Crystal; Space group; System; Theory; Longitudinal modulus, as AMSET was given it [GPa]
Bi₂OSe₂; No. 12; temperature: 600, bands: hse06, carriers: electrons, doping: 19; strained cells' stresses (r2SCAN+rVV10); 52
Mg2SnSiAs4; I-4; -; strained cells' stresses (r2SCAN); 97
natisite-type Na₂TiGeO₅; -; -; strained cells' stresses (r2SCAN); 158
MgHgSi2P4; I-4; -; strained cells' stresses (r2SCAN); 139
ottemannite tin sesquisulfide; -; -; strained cells' stresses (r2SCAN+rVV10); 56
CdAlSbSe; No. 24; temperature: 600, bands: hse06, carriers: holes, doping: 19; strained cells' stresses (r2SCAN+rVV10); 78
silicon monoselenide; No. 14; temperature: 600, bands: hse06, carriers: holes, doping: 19; strained cells' stresses (r2SCAN); 40
LaSb₃S₆; No. 11; -; strained cells' stresses (r2SCAN+rVV10); 57
kesterite Ag2ZnGeS4; I-4; temperature: 900, bands: hse06, carriers: electrons, doping: 19; strained cells' stresses (r2SCAN); 90
Cu2InGaTe4; I-4; -; strained cells' stresses (r2SCAN+rVV10); 87
SrAlSiN₃; No. 4; -; strained cells' stresses (r2SCAN); 308
Ga₄GeSb₂Se; No. 82; temperature: 600, bands: hse06, carriers: electrons, doping: 19; strained cells' stresses (r2SCAN); 103
TaNbO₄; No. 12; -; strained cells' stresses (r2SCAN); 274
Mg2HgZn2Se5; Cmc21; temperature: 600, bands: hse06, carriers: holes, doping: 19; strained cells' stresses (r2SCAN+rVV10); 83
Mg₃ZnSe₄; No. 215; -; strained cells' stresses (r2SCAN+rVV10); 80
BaSiP₂; No. 15; temperature: 600, bands: hse06, carriers: holes, doping: 19; strained cells' stresses (r2SCAN+rVV10); 106
AgZnGaS₃; No. 9; temperature: 300, bands: hse06, carriers: holes, doping: 19; strained cells' stresses (r2SCAN); 105
olivine-type Mg₂GeS₄; -; -; strained cells' stresses (r2SCAN+rVV10); 104
Be2GeSiAs4; I-4; -; strained cells' stresses (r2SCAN); 153
ZrGe2O6; P42/mnm; temperature: 900, bands: hse06, carriers: holes, doping: 19; strained cells' stresses (r2SCAN+rVV10); 400
MgZnTeS; No. 160; -; strained cells' stresses (r2SCAN+rVV10); 83
Cu₂HgSiTe₃S; No. 8; -; strained cells' stresses (r2SCAN); 87
pyrite-type MgSe₂; No. 205; -; strained cells' stresses (r2SCAN); 100
BaMg₂P₂; No. 164; -; strained cells' stresses (r2SCAN+rVV10); 112